{"compound": "hydrogen interstitial defect in amorphous In-Ga-Mg oxide of metal composition In:Ga:Mg = 1:1:1", "system": "154-atom sample no. 3", "method": "DD-PBE0 + transition-state theory with r2SCAN prefactors", "remark": "a learned potential made the glass; the activation energy is too high, to judge by measurements on In-Ga-Zn oxides", "activation energy of the defect's diffusivity (charge +1, 100 to 400 °C) [eV]": 1.49, "log10 of the diffusivity's Arrhenius prefactor in cm²/s (charge +1, 100 to 400 °C)": -1.0}